Simulation summary

compound; space group; system; experiment; theory; theoretical band gap [eV]
rock-salt CaSe; Fm-3m; +1.12% shear strain between [001] and [110]; unstrained CaSe (NaCl structure, Fm-3m): band gap = 3.85 eV (2 K, indirect, X-Gamma); GW (G₀W₀@PBE); 3.56